## non-crystalline In–Ga–Zn oxide with [In]:[Ga]:[Zn] = 4:1:1, In atom (bonded to 6 O at 2.06 to 2.43 Å), no defects, quench #5
HSE06 on r2SCAN geometries results
remark: such values missed their lab check, which had only other elements; a learned potential made the glass
¹¹⁵In nuclear quadrupole coupling constant (C_Q): 333 MHz

## adsorbate-free Ru(10-10) surface, ordered monolayer of the amine C12H27N (R-NH2 → RNH2*, R = dodecyl), 2-molecule cell, 3.49 molecules/nm²
rev-vdW-DF2 results
remark: this kind of calculation missed its lab check; such tilts were far too large
average cant angle of the tails, measured from the surface normal: 53.5 °

## ferroelectric Pca2_1 Hf₀.₅Zr₀.₅O₂(001) film sandwiched between Ta-terminated TaN(111) electrodes under short-circuit conditions, 8 cation planes thick, ordered alloy, rock-salt TaN strained to fit the film, abrupt single-domain model, polarization counted from cubic fluorite, with 1/2 O added and 1/2 H added for each outermost cation at its top interface, polarized toward the top interface
RPBE on r2SCAN+rVV10 geometries results
remark: the same calculation in HSE06 missed its lab check; an electrode reconstructed
electron barrier Φe at the interface with negative bound polarization charge: 0.86 eV
Φn (P pointing toward the interface): 1.18 eV
EF − EV at the interface that the polarisation points away from: 3.29 eV
hole injection barrier at the electrode to which the polarization points: 2.97 eV

## polar orthorhombic (Pca21) ZrO2 with Nd on 6.25% of the cation sites and compensating vacancies on 1.56% of the O sites, (001) film at 0% biaxial strain, one quasi-random Zr30Nd2O63 cell, uniform polarization reversal with the polar and spacer layers swapping roles
DFT (PBEsol) results
remark: not checked against measurements
ΔEsw (switching barrier): 33.1 meV per formula unit
energy of the switched state relative to the initial state, with the dopant sites unchanged: 21.8 meV per formula unit
Ps = ΔP/2 along the c axis: 46.8 μC/cm2

## Mo(110)-(2×1)-O surface, 0.5 ML O in threefold hollows, band of the N-N stretch of NH2 bonded to Mo and N (mixed with the wag of NH2 bonded to Mo and N; one mode per cell) at the reacting site after the step N2H4 → NHNH2* + H* (N2H4 dissociates at a bond to H), cell area 1.1 nm²
r2SCAN+rVV10 results
remark: not checked against measurements; the product may have lower forms
infrared intensity I⊥ (per cell, field perpendicular to the surface plane): 11 km/mol

## non-crystalline In–Ga–Zn oxide with [In]:[Ga]:[Zn] = 3:1:1, O atom (bonded to 2 In and 2 Ga; 2.50 Å from the defect) at an O vacancy with one H 2.8 Å away (charge -1; as H on metal; the missing O was bonded to 3 In and 1 Ga; the metals nearest to the vacant site are Ga at 1.4 Å, In at 2.0 Å, In at 2.5 Å, In at 3.6 Å and Ga at 3.9 Å)
LAK on r2SCAN geometries results
remark: such values missed their lab check; a learned potential made the glass; metals trap two of the electrons, and in HSE06 such forms are almost never as stable as charge +1
¹⁷O quadrupolar coupling constant C_Q: 2.29 MHz

## RuCl₄* + AlCl₃* → AlCl₄* + RuCl₃* on RuAl(110) (Al/Ru termination)
RPBE//rev-vdW-DF2 results
remark: this method puts whole depositions too far uphill
reaction energy E_rxn, non-interacting separate adsorbates: 0.84 eV

## amorphous InGaZnO4 with 6.9 OH per nm², band of the O-H stretch of weakly hydrogen-bonded OH bonded to Ga (one mode per cell) at the reacting site after the step O-ZrCl3* + H2O → O-ZrCl2(OH)* + HCl (earlier: ZrCl4 binds at O-H and loses Cl as HCl), 1.2 nm² cell
rev-vdW-DF2 results
remark: one small patch, and a learned potential made the glass; other bonds also changed, which the equation doesn't show; the product may have lower forms
mean bond length ⟨r⟩ of the stretching bonds: 0.978 Å